Calculated properties

Formula	Symmetry	System	Theory	Remark	Ionization potential [eV]
indium gallium antimonide (InGaSb$_{2}$)	P3m1, No. 156	(11$\bar{2}$0) surface plane, thickness t = 4.4 Å	PBE+D3(BJ)	-	4.9
zinc diphosphide	-	(001)-oriented film, with a thickness of about 14 Å	PBE+D3(BJ)	-	5.0
zinc-blende tin carbide (110) surface	-	H-terminated 5.3 Å slab	PBE	-	4.6
beta-gallia (001) surface	-	thickness t = 11.2 Å	rev-vdW-DF2	-	7.0
Mg$_{2}$AsI (11$\bar{2}$0) surface	R3m, No. 160	thickness t = 4.5 Å	PW91	-	5.3
BiSb$_{3}$Se$_{4}$Te$_{2}$	-	isolated sheet	r²SCAN	-	5.8
tin mercury selenide (SnHgSe$_{2}$)	Cm, No. 8	isolated sheet, 2 layers thick	r²SCAN+D3(BJ)	doubtful	5.7
Cd2SSe	P3m1	(11-20) surface, 8.6 Å film	HSE06@PBE	-	6.6